DFT results

bare Ir(111), surface Ir atom (bonded to 9 Ir, and to Hf of the adsorbate; level with the adsorbate-free surface's top heavy atom; one of 2 alike) beside intact adsorbed Hf(NEtMe)4, coverage 0.63 per nm²
functional: r2SCAN ΔSCF on r2SCAN+rVV10 geometries
remark: its lab check passed, but had no case like this
Ir 4f7/2 core-level binding energy (CLBE, Fermi-level reference, aligned to one measured peak): 60.24 eV
EB(Ir 4f7/2) − EB(substrate Ir 4f7/2): -0.57 eV
ΔBE_initial(Ir 4f7/2) vs. substrate peak: -0.64 eV
final-state relaxation term in BE(Ir 4f7/2) − BE(substrate Ir 4f7/2): 0.07 eV